DFT results

crystal, symmetry, case, method, remark, result
near-interface H interstitial at coherently strained Al0.25Ga0.75N on GaN(0001), -, "2.5 Å into the Al0.25Ga0.75N from interface 1, the Ga face, (0001), of GaN against Al0.25Ga0.75N, bonded to 1 N at charge +1, bonded to 3 Ga at charge -1", DFT-HSE06, one site in one model; a metastable level; this method missed its lab check; includes rebonding, vertical level above valence band of GaN (charge 0 to -1) 3.10 eV; relaxation energy after the vertical transition (charge 0 to -1) 1.19 eV; vertical level above valence band of GaN (charge -1 to 0) 1.01 eV; relaxation energy after the vertical transition (charge -1 to 0) 0.90 eV; mass-weighted displacement ΔQ between the charge states (0/-1) 4.0 amu^½ Å
aqueous cleavage of the Ge-H bond of GeH(GeH3)2-H (a cluster model of germanium) by acid hydrolysis with H3O⁺, -, "with 3 extra water molecules treated explicitly, 1 mol L⁻¹ etchant, direct pathway involving no adduct", ωB97M-V/SMD//B3LYP-D4, this method missed its lab check; the change with temperature is unreliable; ωB97M-V's barriers for Ge and SiGe are far above those from measured etch rates, "Gibbs energy barrier at 80 °C (largest rise from the reactants or any minimum reached first) 150.2 kJ/mol; log10 of the Eyring rate per bond in s⁻¹ (80 °C, 1 mol/L of etchant) -9.4; Gibbs energy barrier at 160 °C (largest rise from the reactants or any minimum reached first) 164.2 kJ/mol; log10 of the Eyring rate per bond in s⁻¹ (160 °C, 1 mol/L of etchant) -6.8"
amorphous Al2O3 surface bearing 7.2 OH groups per nm², -, "reaction [C2H3O2]* + Ru(tmm)(CO)3 → [C2H3O2]Ru(tmm)(CO)2* + CO (Ru(tmm)(CO)3 = tricarbonyl(trimethylenemethane)ruthenium) at a full inhibitor layer of acetic acid (bound by AcOH + OH* → C2H3O2* + H2O; 5.4 per nm²), less one molecule per cell,, lateral cell area: 1.11 nm²", HSE06-D3(BJ)//r²SCAN+rVV10, not checked against measurements; one patch of a glass that a learned potential made; the reference layer relaxed to a lower form; the slab has a lower form, reaction energy (from the separated reactants to the adsorbed products) 0.57 eV; reaction energy (from the separated reactants to the separated products) 0.83 eV
"silanol-terminated SiO2(101) in the α-cristobalite structure, α_OH = 4.9 OH/nm² (single silanols only)", -, "reaction O-H* + SiMe2(NMe2)2 → O-SiMe(NMe2)2* + CH4 (first ligand exchange), 1.63 nm² slab cell", rev-vdW-DF2//r²SCAN+rVV10, r2SCAN+rVV10 missed its lab check on barriers, "activation barrier (from the adsorbed state) 1.93 eV; transition-state energy (relative to the separated reactants) 1.02 eV; reverse barrier (from the adsorbed products) 2.96 eV; overall barrier (largest rise from any state to a later one, desorption included) 1.93 eV"
B20 CoSi, P213, Co on Si's site, RPBE, not checked against measurements, relaxation volume 1.9 Å³; change in the total moment from the defect 4.7 μB; slope of the formation energy with tensile biaxial strain in the (001) plane -29 meV/%; slope of the formation energy with tensile strain under uniaxial stress along [100] -10 meV/%
InGaZnO4, P2/m, "Al on Ga's site next to a vacancy of Zn, Ga and Zn ordered in rows, charge -2, C1 symmetry", PBEsol at r²SCAN's lattice, -, mean distance from Al to 3 O neighbours (for the defect's Al) 1.815 Å
ZnSe, F-43m, "slip by 1/2[1-10] on (111), in the shuffle set, with 2×10²⁰ free holes per cm³", LDA on r²SCAN geometries, not checked against measurements, unstable stacking fault energy (also relaxed sideways) 751 mJ/m²
amorphous indium gallium zinc oxide with an atomic ratio of In:Ga:Zn = 2:3:1, -, "O atom (bonded to 2 In and 2 Ga; 3.99 Å from the defect) at an O vacancy (charge 0; the missing O was bonded to 2 In and 1 Ga; nearest metals In at 2.2 Å, In at 2.3 Å, Ga at 2.9 Å, In at 3.0 Å and Zn at 3.4 Å)", LAK on r²SCAN geometries, such values missed their lab check; a learned potential made the glass; it may ionize in a larger cell, quadrupole coupling C_Q of ¹⁷O 2.43 MHz
the second transition state in the aqueous cleavage of the Si-N bond of Si(NH2)3-NH2 (a cluster model of silicon nitride) by H2SO4, -, "3 further explicit waters, etchant at 1 mol/L, its parts already together, associative path; at this point: Si-N breaks", ωB97M-V/SMD//B3LYP-D4, -, Si-N Wiberg bond order (bond to the leaving group) 0.05; intrinsic atomic orbital charge on the central Si 1.82 e; intrinsic atomic orbital charge on the leaving N -0.88 e
AlI(N(CH3)2)2 adsorbed on the Al termination of γ-TiAl(110), -, -, optB88-vdW//rev-vdW-DF2, the same calculation in rev-vdW-DF2 missed its lab check on binding energies, harmonic free energy of adsorption at 10 Pa (200 °C) -1.32 eV; harmonic free energy of adsorption at 10 Pa (300 °C) -1.00 eV; harmonic free energy of adsorption at 10 Pa (400 °C) -0.67 eV
amorphous In-Ga oxide (In:Ga = 1:1), -, "O atom (bonded to 1 In and 2 Ga; 3.46 Å from the defect) at an O vacancy holding one H (charge -1; as H on metal; the missing O was bonded to 3 In and 1 Ga; nearest metals Ga at 1.7 Å, In at 1.8 Å, In at 2.5 Å, Ga at 3.6 Å and Ga at 3.7 Å)", LAK on r²SCAN geometries, "such values missed their lab check; a learned potential made the glass; metals trap two of the electrons, and in HSE06 such forms are almost never as stable as charge +1", quadrupole coupling C_Q of ¹⁷O 4.45 MHz
aluminum nitride (AlN), -, "H interstitial, spin state with total moment 0 μB for defect charge +1 and 1 μB for defect charge 0, metastable form of the defect at charge 0", DFT-r2SCAN, "one charge is never the lowest (negative U); from an extrapolated curve; such barriers missed their lab check, and real ones can be far lower", classical capture barrier from the configuration-coordinate curves (electron capture at charge +1) 0.16 eV; Marcus capture barrier (electron capture at charge +1) 0.18 eV; Marcus capture barrier (hole capture at charge 0) 1.21 eV
amorphous In2O3 (a-In2O3), -, "O atom (bonded to 3 In; 3.38 Å from the defect) at an O vacancy (charge 0; the missing O was bonded to 4 In; nearest metals In at 1.6 Å, In at 1.8 Å, In at 2.4 Å, In at 2.5 Å and In at 3.7 Å)", LAK on r²SCAN geometries, such values missed their lab check; a learned potential made the glass, quadrupole coupling C_Q of ¹⁷O 4.57 MHz
"monoclinic (P21/c) HfO2 with Al on 12.5% of the cation sites and compensating vacancies on 3.12% of the O sites, with the dopants filling adjacent cation planes in turn, normal to the polar phase's a axis", -, "relaxed lattice, Hf28Al4O62 simulation cell", DFT-PBEsol, -, mean static permittivity (at fixed strain) 17.9; lowest principal static permittivity (at fixed strain) 14.9; middle principal static permittivity (at fixed strain) 18.8; highest principal static permittivity (at fixed strain) 19.9
gas-phase DEA reaction Nb(O)H3 + e⁻ → NbH3⁻ + O, -, -, r²SCAN-D4//ωB97X-D3(BJ), not checked against measurements, thermochemical threshold energy at 0 K 6.59 eV
amorphous indium gallium zinc oxide with an atomic ratio of In:Ga:Zn = 2:1:3, -, "In atom (neighbours O at 2.08, 2.12, 2.18, 2.21, 2.27 and 2.29 Å; nearest metal Zn at 3.11 Å; 3.53 Å from the defect) at an O vacancy (charge +1; the missing O was bonded to 2 In and 2 Zn; nearest metals Zn at 2.0 Å, In at 2.1 Å, In at 2.4 Å, Zn at 2.8 Å and In at 3.4 Å)", DFT-r2SCAN, a learned potential made the glass; it may ionize in a larger cell; this form is never the stable one in HSE06, net s spin on the atom (in its PAW sphere) 0.004 electrons; net p spin on the atom (in its PAW sphere) 0.000 electrons; net d spin on the atom (in its PAW sphere) 0.000 electrons
gas-phase reaction InMe2Cl → InMe2 + Cl, -, -, CCSD(T)//PBE0-D3(BJ), not checked against measurements, bond dissociation enthalpy at 298 K 417.0 kJ/mol
O vacancy near the interface of SiO2 on the (0001) and (000-1) faces of 4H-SiC, -, "4.0 Å from interface 1 on the amorphous SiO2 side, Si-face (0001) 4H-SiC/SiO2 interface, bonded to 2 Si atoms", DFT-r2SCAN, one site in one model; one charge is only metastable; the same calculation in HSE06 missed its lab check, transition level above valence band of 4H-SiC (+1/0) -0.58 eV
a free-standing (100) film of 6 cation layers cut from monoclinic (P21/c) ZrO2, -, with 2 NH3 taken up on each face per 28 Å² cell, HSE06 on r²SCAN+rVV10 geometries, not checked against measurements; sensitive to the arrangement of H, "magnitude of the difference between its faces' vacuum levels 0.00 eV; change in ionisation energy from the bare film (from the bulk band edge, mean of both faces) -3.38 eV"
reaction HF + GeF3(GeH3) → GeF4 + GeH4 in aqueous solution, -, "non-ionized species at 1 mol·L⁻¹ in pure water, solvent not modeled explicitly", ωB97M-V/SMD//B3LYP-D4, checked against only a few measurements; the continuum hydrates HF too weakly, Gibbs energy of reaction at 25 °C 34.7 kJ/mol; electronic energy of reaction 44.6 kJ/mol
amorphous indium gallium zinc oxide with an atomic ratio of In:Ga:Zn = 4:2:3, -, "O atom (bonded to 1 In, 1 Ga and 1 Zn at 1.84 to 2.09 Å), pristine, quenched model 2", HSE06 on r²SCAN geometries, such values missed their lab check; a learned potential made the glass, quadrupole coupling C_Q of ¹⁷O 5.58 MHz
amorphous In-Ga-Zn oxide (In:Ga:Zn = 2:1:1), -, "In atom (bonded to 5 O; 2.70 Å from the defect) at interstitial H (charge -1; as H on metal; nearest metals Ga at 1.6 Å, Zn at 2.4 Å, In at 2.7 Å, In at 3.3 Å and In at 3.3 Å)", DFT-r2SCAN, "not checked against measurements; a learned potential made the glass; usually not the lowest form at this charge; without the cell's charged background, about 0.2 eV higher per unit of positive charge; with the core hole its sign may differ", initial-state In 1s binding-energy shift (relative to its element's mean in the defect-free film) -0.23 eV; initial-state In 1s binding-energy shift (relative to the same atom without the defect) -0.33 eV
third transition state in the aqueous cleavage of the Si-O bond of SiF3-OSi(OH)3 (a cluster model of SiO2) by water (helped by ethylenediamine), -, "3 further explicit waters, etchant at 1 mol/L, associative path; at this point: Si-O forms and H transfer", B3LYP-D4/C-PCM, -, Si-O distance (bond to the leaving group) 1.705 Å; magnitude of the imaginary frequency 71 cm-1; Si-O distance (forming bond) 2.893 Å; angle between the forming bond and the bond to the leaving group 73 degrees
SiO2/Si(110) interface, -, Si atom (bonded to 4 Si at 2.35 to 2.42 Å; 1.3 Å from the defect's centre; 0.5 Å into the Si from the interface) at an O vacancy (charge 0; 0.6 Å into the amorphous SiO2 from the interface) in a stack, PBEsol ΔSCF on HSE06 geometries, atoms' shifts narrowly missed their lab check; one small model of the interface; the frozen core made Si's shifts 12% too large in test molecules, core-level Si 2p binding-energy shift (relative to the same atom without the defect) -0.58 eV; initial-state part of the Si 2p shift (relative to the same atom without the defect) -0.34 eV; final-state (screening) part of the Si 2p shift (relative to the same atom without the defect) -0.24 eV